Computed values

V2Be3Si (#194) / r2SCAN meta-GGA / shear modulus: 173 GPa / Young's modulus: 395 GPa
Zr2AlB2 (#187) / r2SCAN meta-GGA / shear modulus: 116 GPa / Young's modulus: 277 GPa
Mn2Ga5 (#127) / r2SCAN meta-GGA / shear modulus: 60 GPa / Young's modulus: 145 GPa
Nb6AuIn (#123) / r2SCAN meta-GGA / shear modulus: 62 GPa / Young's modulus: 167 GPa
Ta4NiP (P4/nbm) / r2SCAN meta-GGA / shear modulus: 148 GPa / Young's modulus: 369 GPa
Co2ZrAl (#225) / r2SCAN meta-GGA / shear modulus: 99 GPa / Young's modulus: 244 GPa
TiV (#221) / r2SCAN meta-GGA / shear modulus: 61 GPa / Young's modulus: 156 GPa
NaCl-type HfC / r2SCAN meta-GGA / shear modulus: 195 GPa / Young's modulus: 463 GPa [lab value: shear modulus = 179 GPa (rock salt), Young's modulus = 424.4 GPa (NaCl type, 298 K, sample density 11.94 g/cm3, not fully dense)]